Computed values

| compound | symmetry | system | method | remark | result |
|---|---|---|---|---|---|
| gas-phase reaction Ta(CH$_{3}$O)$_{3}$Cl$_{2}$ + CH$_{3}$OH → Ta(CH$_{3}$O)$_{4}$Cl + HCl | - | - | ωB97M-V//ωB97X-D3(BJ) | - | Eckart tunneling factor at the highest transition state (100 °C) 1; Eckart tunneling factor at the highest transition state (200 °C) 1; Eckart tunneling factor at the highest transition state (300 °C) 1; Eckart tunneling factor at the highest transition state (400 °C) 1 |
| clean AlN(10$\bar{1}$0) surface | - | reaction Ga(C2H5)3(g) → Ga(C2H5)2* + C2H5* (dissociative adsorption; Ga(C2H5)2 goes to the N atom and C2H5 to the Al atom) at two top atoms that face each other across a trough (bare Al and bare N), 1.23 nm² supercell | transition-state theory on ωB97M-V//r2SCAN+rVV10 | r2SCAN+rVV10 missed its lab check on barriers; a higher saddle may lie on the way | log10 of the rate constant of crossing the barrier in s⁻¹ (from the adsorbed state, 1100 °C) 11.0; log10 of the rate constant of crossing the barrier in s⁻¹ (from the adsorbed state, 1350 °C) 11.3; log10 of the rate constant of crossing the barrier in s⁻¹ (from the adsorbed state, 1600 °C) 11.6 |
| thermal ALD of CuAl2 on Al/Cu-terminated θ-CuAl2(101) from [Cu(iPr-amd)]2, then AlH(CH3)2 | - | doses: 10 Pa for 2 s then 100 Pa for 10 s, with 5 s purges, iPr-amd: N,N'-diisopropylacetamidinate | a mean-field microkinetic model on r2SCAN+rVV10//rev-vdW-DF2 (worse than guessing on published processes) | this model missed its lab check; growth from the precursor alone may be false; the precursor already loosens a ligand as it lands; the model has no sink for the precursor's carbon, so any that stays limits growth; saturation is unsure, as dense layers rebuild the surface; the cycles deposit an excess of the co-reactant's metal, off the film's composition, with solid AlN favoured; the amount may depend on the film's assumed reach; the co-reactant alone keeps depositing its own metal; not yet steady | net Al growth per cycle (100 °C) 2300 atoms/nm²; net Cu growth per cycle (100 °C) 9.6 atoms/nm² |
| ZnSnO$_{3}$ in the amorphous state | - | reaction Zn-O + H2 → Zn-H + H-O of one molecule with one Zn-O bond, attack at Zn in 5-fold O coordination, breaking a typical 2.06 Å bond to O, which has 2 Sn and 2 Zn nearest neighbors and bond angles of 104°, 109° and 110° with that bond | r2SCAN+rVV10 | this method missed its lab check on reaction energies; a learned potential made the glass; the search is unsure in glasses with a metal; reducing the cations instead may be far more favourable; the attacked bond doesn't fully break | free energy of reaction (each gas at 1 bar, 25 °C) 1.85 eV; free energy of reaction (each gas at 1 bar, 400 °C) 2.35 eV; free energy of reaction (each gas at 1 bar, 900 °C) 3.02 eV |
| gaseous Ge(SMe)4 | - | name: tetrakis(methanethiolato)germane | binary-encounter-Bethe (BEB) theory on G0W0 levels//ωB97X-D3(BJ) | not checked against measurements | electron energy at the peak of the ionization cross section 63 eV |
| α-PdCl$_{2}$, (110) surface | - | reaction Pd* + 2 Cl* + 2 NMe3(g) → Pd vacancy + PdCl2(NMe3)2(g) at a top Pd atom (originally bonded to 4 Cl), 1.55 nm² supercell | rev-vdW-DF2//r2SCAN+rVV10 | not checked against measurements | overall reaction energy per atom removed 1.20 eV |
| low-density amorphous structure of InGaZnO$_{4}$ at 4.75 grams per cubic centimetre | - | O atom (bonded to 1 In, 1 Ga and 1 Zn; 2.98 Å from the defect) at an O vacancy (charge +2; the missing O was bonded to 2 In and 1 Ga; nearest metals Ga at 2.1 Å, In at 2.3 Å, In at 3.2 Å, In at 3.2 Å and Zn at 4.0 Å) | r2SCAN | not checked against measurements; a learned potential made the glass; includes a lasting rearrangement of the glass; without the cell's charged background, about 0.2 eV higher per unit of positive charge; with the core hole its sign may differ | initial-state O 1s binding-energy shift (relative to its element's mean in the defect-free film) 0.35 eV; initial-state O 1s binding-energy shift (relative to the same atom without the defect) 0.38 eV |
| Si–Si bond cleavage in the silicon cluster model SiH$_{3}$-SiH$_{3}$ by NH$_{3}$ in water | - | 3 additional explicit water molecules, 1 M etchant, direct pathway without an adduct, not the lowest path found | PBE0-D3(BJ)/SMD//B3LYP-D4 | this method missed its lab check; rough, as a constrained structure stands in for a saddle | Gibbs energy barrier at 25 °C (largest rise from the reactants or any minimum reached first) 144.9 kJ/mol |
| (001) face of monoclinic HfO$_{2}$, reconstructed while bare and then modified by replacing O with 2 F at 8.5 per nm² | - | recoil ejection of HfF from the surface, HfF launched outward along the surface normal with 6.349 eV, all its atoms moving at one velocity, 1 Hf-O and 5 Hf-F surface bonds, Hf 1.57 Å below the highest atom, 1.06 nm² cell at 0 K, single run | r2SCAN molecular dynamics | may be off, as the trajectory didn't conserve energy well | gain in potential energy (at 23.04 fs) 1.02 eV; gain in potential energy (at 47.04 fs) 2.01 eV; gain in potential energy (at 77.04 fs) 2.51 eV; gain in potential energy (at 116.04 fs) 3.17 eV; gain in potential energy (at 167.04 fs) 3.58 eV; gain in potential energy (at 229.57 fs) 4.32 eV |
| a-GaZnO (Ga:Zn = 1:5) | - | O atom (bonded to 4 Zn; 3.60 Å from the defect) at interstitial H (charge -1; as a hydroxyl; nearest metals Zn at 2.5 Å, Zn at 2.5 Å, Zn at 2.6 Å, Zn at 2.6 Å and Zn at 2.9 Å) | LAK on r2SCAN geometries | such values missed their lab check; a learned potential made the glass; it may ionize in a larger cell; metals trap two of the electrons, and in HSE06 such forms are almost never as stable as charge +1; includes a lasting rearrangement of the glass | quadrupole coupling C_Q of ¹⁷O -2.25 MHz |
| Si | - | S$_\text{Si}$-Se$_\text{Si}$, total spin moment of 1 μB in the +1 charge state and 0 μB in the 0 charge state | DD-r2SCAN | depends on the cell's size; such values missed their lab check | relaxation energy (charge +1, from the geometry of charge 0) 0.02 eV; Huang Rhys factor (charge +1, from the geometry of charge 0) 0.69; effective phonon energy (charge +1, along the +1/0 configuration coordinate) 23 meV; relaxation energy (charge 0, from the geometry of charge +1) 0.01 eV; Huang Rhys factor (charge 0, from the geometry of charge +1) 0.67; effective phonon energy (charge 0, along the +1/0 configuration coordinate) 22 meV |
| low-cristobalite SiO$_{2}$(101) with 4.9 NH$_{2}$ per square nanometre | - | etch step (*O)3Si(OH) + H2O(g) → (*O)2Si(OH)2 + *OH (H2O breaking the Si-O back bond), cell area 1.63 nm² | r2SCAN+rVV10 | not checked against measurements; the surface is metastable, as it has a lower form | adsorption energy before reaction (negative if bound) -0.58 eV; reaction energy (from the separated reactants to the product) -0.13 eV |
| amorphous In-Ga-Zn-O (In:Ga:Zn = 3:1:1) | - | O atom (bonded to 2 In and 1 Ga; 3.16 Å from the defect) at an O vacancy holding one H (charge +1; as H on metal; the missing O was bonded to 2 In and 2 Zn; nearest metals Zn at 1.9 Å, Zn at 1.9 Å, In at 2.1 Å, In at 2.5 Å and Zn at 3.7 Å) | HSE06 on r2SCAN geometries | such values missed their lab check; a learned potential made the glass | quadrupole coupling C_Q of ¹⁷O 3.92 MHz |
| gaseous Hf(NH2) | - | name: amidohafnium | G0W0@ωB97X-D3(BJ)//ωB97X-D3(BJ) | not checked against measurements | binding energy of occupied level 1 (counted from the highest, with levels of like energy grouped) 6.0 eV; binding energy of occupied level 2 (counted from the highest, with levels of like energy grouped) 6.4 eV; binding energy of occupied level 3 (counted from the highest, with levels of like energy grouped) 7.1 eV; binding energy of occupied level 4 (counted from the highest, with levels of like energy grouped) 10.1 eV; binding energy of occupied level 5 (counted from the highest, with levels of like energy grouped) 13.4 eV; binding energy of occupied level 6 (counted from the highest, with levels of like energy grouped) 16.4 eV |
| Si_2Ge≡Ge• dangling bond with added F, near the SiO$_{2}$/relaxed Si$_{0.5}$Ge$_{0.5}$(001) interface | - | at a depth of 0.6 Å in the Si$_{0.5}$Ge$_{0.5}$ from interface 2 | r2SCAN | one site in one model; the site was built around H, so may be tight; a lower structure may be missing; not checked against measurements | passivation reaction energy (negative if exothermic) exchanging atoms with F2 molecules (Fermi level at mid-gap of Si0.5Ge0.5) -3.85 eV; passivation reaction energy (negative if exothermic) from HF, releasing 1/2 H2 (Fermi level at mid-gap of Si0.5Ge0.5) -1.03 eV |
| SiO$_{2}$/4H-SiC (polar faces) | - | Si atom (bonded to 3 O at 1.64 to 1.67 Å and 1 Si at 2.63 Å; 1.3 Å from the defect's centre; 3.6 Å into the amorphous SiO2 from the interface at the C face (000-1) of 4H-SiC) at an O vacancy (charge 0; 2.5 Å into the amorphous SiO2 from the interface at the C face (000-1) of 4H-SiC) in a stack | r2SCAN ΔSCF on HSE06 geometries | atoms' shifts narrowly missed their lab check; one small model of the interface; the frozen core made Si's shifts 12% too large in test molecules; includes this model's interface dipole | core-level Si 2p binding-energy shift (relative to the mean line inside the 4H-SiC without the defect) 1.71 eV |
| SiH$_{2}$Cl$_{2}$* dissociation to SiH$_{2}$Cl* + Cl* on the Co/Si termination of CoSi(100), EtCp-precovered at 1.9 nm⁻² | - | supercell area of 1.56 nm² | RPBE//rev-vdW-DF2 | it may split as it lands; the barrier may be too high, as the path starts above the reactants' lowest state | activation barrier from the adsorbed reactant 0.45 eV |
| β-Ga$_{2}$O$_{3}$ | C2/m, no. 12 | point defect P$_\text{O}$, on O bonded to 4 Ga at 2.01 Å on average, magnetization 1 μB per cell at charge +4 and 0 μB per cell at charge +3 | HSE06 | it has rearranged away from the named sites; one charge is never the lowest (negative U); the same atoms are lower as another defect; an unsure charge correction; one vibration describes it poorly; such barriers missed their lab check, and real ones can be far lower | classical capture barrier from the configuration-coordinate curves (electron capture at charge +4) 0.28 eV; Marcus capture barrier (electron capture at charge +4) 0.17 eV |
| Co | P6$_{3}$/mmc, no. 194 | cleavage through a sheet of interstitial B in the (0001) plane, B areal density 4.78 nm⁻², i.e. 1 per 4 in-plane primitive cells, uncharged cell, interlayer spacing 1.98 Å at the cut | r2SCAN on rescaled PBEsol geometries | not checked against measurements; a lower form of the guests in the crystal wasn't tried | change in the relaxed work of separation per B atom (its segregation energy from the crystal to the new surface, negative if it embrittles) 0.00 eV; relative change in the relaxed work of separation (from the pure crystal's) -0.1 %; relaxed work of separation (both faces together) 4.38 J/m² |
| reaction Ru(cymene)(chd)* → Ru(cymene)* + chd* on Ru(0001) precovered with 7.5 O per nm² | - | 1.59 nm² cell, chd: 1,3-cyclohexadiene, cymene: p-cymene | RPBE//rev-vdW-DF2 | includes a transfer of charge that depends on the cell, and is probably overstated; the path may rise further; only an estimate, as no saddle converged | activation barrier from the adsorbed reactant 1.39 eV |
| a-InZnO (In:Zn = 1:1) | - | In atom (bonded to 5 O and 1 H; to 5 O without the defect; 2.15 Å from the defect) at an O vacancy with one H 2.0 Å away (charge -1; as H on metal; the missing O was bonded to 1 In and 3 Zn; the metals nearest to the vacant site are In at 1.6 Å, Zn at 1.9 Å, Zn at 2.1 Å, Zn at 2.6 Å and Zn at 3.3 Å) | HSE06 on r2SCAN geometries | such values missed their lab check, which had only other elements; a learned potential made the glass; it may ionize in a larger cell; metals trap two of the electrons, and in HSE06 such forms are almost never as stable as charge +1 | quadrupole coupling C_Q of ¹¹⁵In -172 MHz |
| β-Si$_{3}$N$_{4}$(0001) (6.0 NH$_{2}$/nm², 6.0 NH/nm²) | - | C atom (in a molecule with no bond to the surface; bonded to N and 3 C; one of 2 alike) of intact adsorbed W(NtBu)2(NMe2)2, adsorption density 0.67 nm⁻² | r2SCAN+rVV10 | - | bond length C-N 1.44 Å; bond length C-C 1.53 Å; height above the adsorbate-free surface's top heavy atom 3.6 Å |
| alpha-Al2O3 | R-3c | C on Al's site next to Si on Al's site, charge +1, spin 1/2, about C3 symmetry | HSE06 | - | net spin on all the Al atoms 0.05 electrons; net spin on all the C atoms 0.68 electrons; net spin on all the O atoms 0.27 electrons; net spin on all the Si atoms 0.00 electrons |
| gaseous Ti(OMe)2(OSiMe3) | - | name: dimethoxo(trimethylsiloxo)titanium | ωB97M-V//ωB97X-D3(BJ) | not checked against measurements | adiabatic electron affinity 0.31 eV |
| TaC | Fm$\bar{3}$m, no. 225 | point defect Pd$_\text{C}$ | r2SCAN | not checked against measurements | solution energy (against bulk Pd and diamond) 4.05 eV |
| ordered Mg$_{0.5}$Zn$_{0.5}$O | Pmc2$_{1}$, no. 26 | point defect Sn$_\text{Mg}$, chemically ordered alloy, elemental reservoirs (Δμ$_{i}$ = 0 for all species) | r2SCAN with HSE06 band edges | an unsure finite-size correction; not checked against measurements | formation energy with Fermi level in mid gap 2.59 eV; most stable charge with Fermi level in mid gap 2 e |
| H/Ge(100)-(2×1) with H-Ge-Ge-H dimers | - | etch step (*Ge)2(*GeH)GeH + F2(g) → (*Ge)2(*GeH)GeF + HF(g) (F2 replacing H), cell area 1.28 nm² | HSE06-D3(BJ)//r2SCAN+rVV10 with a CCSD(T) cluster correction | not checked against measurements; the molecule's second half may instead land elsewhere or escape | reaction energy (from the separated reactants to the adsorbed products, before desorption) -6.20 eV; desorption energy of the gaseous product 0.16 eV |
| Al$_{2}$Au | Fm$\bar{3}$m, no. 225 | point defect Mn$_\text{Al}$, Δμ$_{i}$ ≤ 0 and vacancy E$_{f}$ ≥ 0 as the only bounds on the rich limits, no limits from other compounds | optB86b-vdW on r2SCAN geometries | not checked against measurements | solution energy (Au-rich, Mn from bulk Mn) 0.55 eV; solution energy (Al-rich, Mn from bulk Mn) 1.21 eV |
| AbC BcA stacking configuration of parallel bilayer GeI$_{2}$ | - | stacking order: bottom → top, anions: uppercase | LDA | not checked against measurements | valence band maximum relative to the vacuum above -5.761 eV; conduction band minimum relative to the vacuum above -3.874 eV |
| bare Cu(111) | - | Zn atom (bonded to 2 C, and to 2 Cu of the surface) of intact adsorbed ZnEt2, coverage 0.67 per nm² | r2SCAN ΔSCF on r2SCAN+rVV10 geometries | its lab check passed, but had no case like this; its calibration, in a metal, may not carry over; at best metastable, as a reacted form is lower | core-level Zn 2p3/2 binding energy (from the Fermi level, calibrated to one measured line) 1021.16 eV |
| the reaction Ir(CH2CHCH2)* → Ir(CH2CCH2)* + H* on Ir(111) precovered with 5.8 N per nm² | - | 1.03 nm² cell | rev-vdW-DF2 | this method missed its lab check on clean surfaces' barriers; the barrier may be too low, as DFT didn't follow the whole path; DFT didn't follow the whole path | activation barrier from the adsorbed reactant 1.61 eV; reverse activation barrier from the separately adsorbed products 0.51 eV |
| a Ga dangling bond (backed by three As) near the interface of HfO2 on GaAs(110) | - | 1.0 Å into the GaAs from interface 1, the upper (110) face of GaAs against HfO2, total charge +1, reaction: Ga-H + H in a bond of the channel → bare Ga + H2 | r2SCAN + harmonic transition-state theory | one path at one site in one model; the bonds that change differ from those named; only H's modes are counted; no tunnelling; not checked against measurements | kinetic isotope effect on the forward rate, hydrogen over deuterium (at 125 °C) 2.8; kinetic isotope effect on the forward rate, hydrogen over deuterium (at 400 °C) 2.0; kinetic isotope effect on the reverse rate, hydrogen over deuterium (at 125 °C) 3.8; kinetic isotope effect on the reverse rate, hydrogen over deuterium (at 400 °C) 2.6 |